{"formula": "4H-SiC", "sg": "P63mc", "case": "interstitial Ru, net spin 1 μB at charge +1 and 0 μB at charge 0, in a metastable form at charge +1", "xc": "HSE06", "remark": "one charge is never the lowest (negative U); such barriers missed their lab check, and real ones can be far lower", "Eb,n (classical, CC diagram, q = +1 before capture) [eV]": 0.69, "activation barrier for capture of an electron at charge +1, Marcus model [eV]": 0.79, "Marcus barrier for valence-band hole capture by the 0 charge state [eV]": 0.62}